Compound & Functional & Remark & log10 of the doping limit in cm⁻³ \\
\hline
K-doped SnSe (10^18.5 cm⁻³) grown at 360 °C with an anion share of 1 & VASP (PBEsol with hybrid band edges) & in holes, at the solubility limit & 18.78 \\